DFT results

r2SCAN+rVV10 run on the 180° domain wall on (31-40) in wurtzite MgS, an IDB* with a kink every 3½ cells, whose step moves those kinks finished: mean Mg bond length in the bulk-like region of a domain = 2.445 Å, Mg mean bond length (domain wall) = 2.443 Å, ⟨d(Mg)⟩, saddle point of wall motion = 2.440 Å